First-principles data

Within GLLB-SC, Sc₂SbAsS₆ in Pm is found to have a mh* (harmonic average over directions) of 0.838 m_0. Within r2SCAN+rVV10, an Al(Co) center in CoSn₂ in I4/mcm (sublattice concentration 1/8) is found to have a substitution energy of 0.53 eV. A sheet of NbSe2Cl2 in P-1 (1 layer) was studied in HSE06+D3, where its calculated bandgap equals 2.17 eV. Within rVV10+SOC, a two-dimensional structure of UNI in P4/nmm (2 layers thick) is found to have a magnetic moment per atom of 0.57 μB per atom. Within r2SCAN, In₂AlPAs₂(101̄0) in P3̄m1 (film thickness 13.4 Å) is found to have a workfunction of 4.63 eV. The (11-20) surface of RaAs2O6 in P-31m (9.9 Å film) was studied in r2SCAN+D3(BJ)-ATM, where its IP equals 7.07 eV. Within r2SCAN, Hf₂Nb₂CN₂(100) in Imm2 (film thickness 8.8 Å) is found to have a γ_surf of 1.76 J m⁻². In experiments on bulk RhAsS (phase not stated), the band gap is 1.2 eV. RhAsS(001) in P2₁3 (film thickness 14.4 Å) was studied in sX-LDA, where its calculated bandgap equals 0.67 eV.